DFT results

Within DFT-r2SCAN, calcium nitride fluoride (Ca₂NF) in Fd3̄m, no. 227 (at 300 K) is found to have a median mean free path Λ of thermal energy carriers of 43 nm, a median group speed of heat-conducting phonon modes of 4.1 km s⁻¹ and a median lifetime of heat-carrying phonons of 11 ps. strontium hafnium tin oxide (Sr₂HfSnO₆) in P2₁/c, no. 14 (at 600 K) was studied in DFT-r2SCAN, where its median mean free path Λ of thermal energy carriers equals 13 nm, its median group speed of heat-conducting phonon modes equals 3.0 km s⁻¹ and its median lifetime of heat-carrying phonons equals 3.8 ps.